{"compound": "the Σ55 (756)[11-2] symmetric tilt grain boundary in fcc Rh", "method": "PBEsol", "remark": "not checked against measurements", "work of separation [J/m²]": 3.98}
{"compound": "the fcc Cu(111) / 45.2 O atoms per nm² / fcc Cu(111) junction", "system": "listed from the bottom up, close-packed rows parallel, the two leads aligned", "method": "PBEsol", "remark": "the same calculation in r2SCAN missed its lab check; an idealized interface; the parted faces rebuild; a lower structure may exist", "work of separation (at the weakest cut) [J/m²]": 0.71}
{"compound": "[112̄] symmetric tilt Σ33(714) GB in body-centred cubic W", "method": "r2SCAN", "remark": "not checked against measurements", "work of separation [J/m²]": 5.02}
{"compound": "the bcc Mo(110) / 3.6 B atoms per nm² / bcc Mo(110) junction", "system": "listed from the bottom up, close-packed rows parallel", "method": "r2SCAN", "remark": "this method missed its lab check; an idealized interface", "work of separation (at the weakest cut) [J/m²]": 5.56}